Formula	Symmetry	Case	Theory	Remark	Result
NbS2 (niobium disulfide)	R3m	on the lattice of NbSe2	LDA (VWN)	-	electronic DOS in a window of about ±0.2 eV centered on the Fermi energy 1.090 states/eV per atom; average band velocity magnitude at E_F 1.847 10⁵ m/s
Mo2N (dimolybdenum nitride)	P63/mmc	-	GGA-PBEsol	-	electronic DOS in a window of about ±0.2 eV centered on the Fermi energy 0.814 states/eV per atom
Sr-Ag-Ga compound SrAg3Ga2	P6/mmm	on the lattice of SrPt3Ga2	r²SCAN	-	electronic DOS in a window of about ±0.2 eV centered on the Fermi energy 0.500 states/eV per atom; direction-averaged Drude plasma frequency 5.859 eV; unscreened plasma frequency along c 7.456 eV; direction-averaged resistivity scaling figure of merit (ρ_0λ) 12.25 10⁻¹⁶ Ω m²; product of resistivity and electron mean free path in the ab plane 14.07 10⁻¹⁶ Ω m²; c-axis resistivity scaling figure of merit (ρ_0λ) 9.733 10⁻¹⁶ Ω m²
V2S3 (vanadium(III) sulfide)	R-3c	at 2 GPa	HSE	-	electronic DOS in a window of about ±0.2 eV centered on the Fermi energy 0.203 states/eV per atom
W-Rh compound WRh	Pmma	-	SCAN+rVV10	-	electronic DOS in a window of about ±0.2 eV centered on the Fermi energy 0.714 states/eV per atom; average band velocity magnitude at E_F 5.152 10⁵ m/s
Ca-La-Ir compound CaLaIr	P3m1	-	GGA-PBEsol	-	electronic DOS in a window of about ±0.2 eV centered on the Fermi energy 0.436 states/eV per atom; average band velocity magnitude at E_F 3.054 10⁵ m/s; polycrystalline shear modulus in the Voigt-Reuss-Hill approximation 11.00 GPa; Hill-averaged Young's modulus 29.25 GPa; elastic constant C11 62.71 GPa; elastic constant C12 23.77 GPa
Ge6SiC	R3m	+1% uniaxial strain along [0001]	MS-B86bl	-	electronic DOS in a window of about ±0.2 eV centered on the Fermi energy 0.061 states/eV per atom
AgCu2	P63/mmc	-	HSEsol	-	electronic DOS in a window of about ±0.2 eV centered on the Fermi energy 0.224 states/eV per atom
Y2SiS	R-3m	-	WC	-	electronic DOS in a window of about ±0.2 eV centered on the Fermi energy 0.297 states/eV per atom; average band velocity magnitude at E_F 4.264 10⁵ m/s
Ge3Si2C	I-4m2	+1% biaxial strain in the (001) plane	MVS	-	electronic DOS in a window of about ±0.2 eV centered on the Fermi energy 0.013 states/eV per atom
BaAg2Sn2	I4/mmm	+1.5% biaxial strain in the (100) plane, other dimensions held	TM	-	electronic DOS in a window of about ±0.2 eV centered on the Fermi energy 0.374 states/eV per atom; strain energy 4.296 meV/atom; mean biaxial stress (tension positive) 1.931 GPa
Re-Ir compound ReIr3	P63/mmc	-	optB86b-vdW	doubtful	electronic DOS in a window of about ±0.2 eV centered on the Fermi energy 0.832 states/eV per atom